Compound & Symmetry & System & Theory & Remark & Result \\
\hline
reaction Ir(acac)(CO)2* → Ir(acac)(CO)* + CO* on Si-terminated IrSi(011) (axes b < a < c) & - & acac: acetylacetonate & harmonic transition-state theory on rev-vdW-DF2 & this method missed its lab check on barriers; the saddle has no imaginary mode on a rigid slab & log10 of the forward rate constant in s⁻¹ (200 °C) 8.2; log10 of the forward rate constant in s⁻¹ (300 °C) 9.1; log10 of the forward rate constant in s⁻¹ (400 °C) 9.7; log10 of the backward rate constant in s⁻¹ (300 °C, per site at unit coverages) 1.5; log10 of the reaction probability per collision from the gas (300 °C) 0.0 \\
MoN (molybdenum mononitride) & Pnma, orthorhombic & Al solute, rich limits set by the pure elements or spontaneous vacancies, ignoring other compounds & optB86b-vdW on r2SCAN geometries & the same calculation in r2SCAN missed its lab check; the perfect host can distort, which makes this less sure; this route is in doubt & equilibrium activation energy of diffusion by Mo vacancies, from its most stable site (Mo-rich) 3.62 eV; equilibrium activation energy of diffusion by Mo vacancies, from its most stable site (N-rich) 2.55 eV \\
aminated monoclinic HfO$_2$(001) with 3.8 × 10¹⁴ cm⁻² bridging NH$_2$ and 3.8 × 10¹⁴ cm⁻² bridging OH & - & surface Hf atom (bonded to 6 O and N; 1.6 Å below the surface's top heavy atom; one of 4 alike) & PBEsol ΔSCF on r2SCAN+rVV10 geometries & its lab check passed, but had no case like this; the surface is metastable, as it has a lower form; its calibration, in a metal, may not carry over; less sure for a transition metal in a compound & core-level Hf 4f7/2 binding energy (from the vacuum level, calibrated to one measured line) 20.43 eV \\
amorphous Al2O3 with 7.2 OH per nm² & - & N atom (bonded to H, N and C; donating an H bond to O) of intact adsorbed benzotriazole, coverage 0.90 per nm² & HSE06 ΔSCF on r2SCAN+rVV10 geometries & its lab check passed, but had no case like this; one small patch, and a learned potential made the glass; the surface is metastable, as it has a lower form & core-level N 1s binding energy (from the vacuum level of the adsorbate-free surface, calibrated to one measured line) 406.46 eV \\
initially unpassivated copper (100) surface with oxygen adsorbed to an areal density of 7.9 atoms/nm² & - & reaction 1/2 O2(g) → O(surface), 1.01 nm² cell & rev-vdW-DF2//r2SCAN+rVV10 & r2SCAN+rVV10 missed its lab check & mean reaction energy (from zero up to this coverage) -1.81 eV; mean reaction energy (from 3.9 per nm² up to this coverage) -1.57 eV \\
alpha-quartz silica & P3$_2$21, trigonal & As–vacancy defect pair (As$_\text{Si}$–v$_\text{O}$), charge 0, spin 1/2, about C1 symmetry, nucleus: O with 2 Si at 1.62 to 1.63 Å, 1.63 Å from the atom with the most spin & r2SCAN on HSE06 geometries & in a test radical the isotropic part was over 25% off the all-electron value & isotropic ¹⁷O hyperfine coupling a -73.3 MHz; axial ¹⁷O hyperfine coupling b (A∥ = a + 2b) -5.74 MHz \\
amorphous indium gallium zinc oxide with an atomic ratio of In:Ga:Zn = 3:1:2 & - & O atom (bonded to 3 In and 1 Zn at 1.93 to 2.30 Å), defect-free, quenched sample 1 & r²SCAN & such values missed their lab check; a learned potential made the glass; the sign means little, as η is near 1 & quadrupole coupling C_Q of ¹⁷O 2.00 MHz; field-gradient asymmetry η 0.93 \\
the reaction CoCl2* + H* → CoCl* + HCl* on Si-terminated CoSi2(111) & - & - & r2SCAN+rVV10//rev-vdW-DF2 & the same calculation in rev-vdW-DF2 missed its lab check; the saddle is only one stage's, and another may be higher; DFT didn't follow the whole path; the top lies below the separated reactants or products & activation barrier from the separately adsorbed reactants 1.08 eV \\
gas-phase dissociation SnF4(thf) → SnF3(thf) + F & - & thf: tetrahydrofuran & B2GP-PLYP-D3(BJ)//ωB97X-D3(BJ) & not checked against measurements & bond dissociation energy at 0 K 4.79 eV \\
W(110) (clean surface) & - & MoCl5 adsorbed on a full inhibitor layer of benzotriazole (bound by benzotriazole → C6H5N3*; 2.0 per nm²), less one molecule per cell,, 1.48 nm² cell & transition-state theory on rev-vdW-DF2//r2SCAN+rVV10 & not checked against measurements; with estimated vibrations & Arrhenius activation energy of molecular desorption (400 °C) 6.12 eV; log10 of the rate constant of molecular desorption in s⁻¹ (250 °C) -40.3; log10 of the rate constant of molecular desorption in s⁻¹ (400 °C) -27.1; log10 of the rate constant of molecular desorption in s⁻¹ (550 °C) -18.8 \\
RhCl(CO)$_2$(a) → Rh(CO)$_2$(a) + Cl(a) on the Rh(111) surface with a preadsorbed oxygen density of 9.9 atoms/nm² & - & 1.01 nm² cell & harmonic transition-state theory on r2SCAN+rVV10//rev-vdW-DF2 & the same calculation in rev-vdW-DF2 missed its lab check on clean surfaces' barriers; the layer rearranges into a higher form than its reference, and a lower one may exist; the search may have missed a lower arrangement of the layer; the slab's lower magnetic state isn't used & log10 of the forward rate constant in s⁻¹ (200 °C) 5.9; log10 of the forward rate constant in s⁻¹ (300 °C) 7.1; log10 of the forward rate constant in s⁻¹ (400 °C) 8.0; log10 of the backward rate constant in s⁻¹ (300 °C, per site at unit coverages) 11.4; log10 of the reaction probability per collision from the gas (300 °C, if the layer doesn't block it) 0.0 \\
reaction TaF$_5$(NH$_3$)(g) + e⁻ → TaF$_4$(NH$_3$)(g) + F⁻(g) & - & - & B2GP-PLYP-D3(BJ)//ωB97X-D3(BJ) & not checked against measurements & thermochemical threshold energy at 0 K 3.01 eV \\
a-Ga-Zn-O (Ga:Zn = 5:1) containing an O_i defect & - & at a site where it rests at charge 0 as a peroxide ion, with O bonded to Zn at 2.05 Å, Ga at 2.11 Å, Ga at 2.34 Å, and O bonded to Ga at 1.83 Å & HISS & a learned potential made the glass; not checked against measurements, and a related check on crystals missed; one site in one model & transition level below conduction band (0/-2) 2.03 eV; transition level above valence band (0/-2) 2.42 eV \\
gas-phase reaction MoO2Br2 + SiCl(OSiH3)3 → MoO2BrCl + SiBr(OSiH3)3 & - & second reactant: a molecular model of a chloride; surface modeled: silica & transition-state theory with Eckart tunneling on PW6B95-D3(BJ)//ωB97X-D3(BJ) & not checked against measurements & log10 of the rate constant in cm³ molecule⁻¹ s⁻¹ (100 °C, high-pressure limit) -32.0; log10 of the rate constant in cm³ molecule⁻¹ s⁻¹ (200 °C, high-pressure limit) -28.9; log10 of the rate constant in cm³ molecule⁻¹ s⁻¹ (300 °C, high-pressure limit) -26.9; log10 of the rate constant in cm³ molecule⁻¹ s⁻¹ (400 °C, high-pressure limit) -25.4 \\
dissociation of BCl$_2$(PH$_3$) into BCl(PH$_3$) and Cl in the gas phase & - & - & PBE0-D3(BJ)//ωB97X-D3(BJ) & not checked against measurements; a ground state's spin is unsure; a ligand is only loosely held, with no true bond & bond dissociation energy at 0 K 4.69 eV \\
the gas-phase dissociative electron attachment e⁻ + C5F10O → i-C3F7 + CF3CO⁻ & - & parent molecule: perfluoro(3-methyl-2-butanone) & r2SCAN-D4//ωB97X-D3(BJ) & not checked against measurements & thermochemical threshold energy at 0 K 1.68 eV \\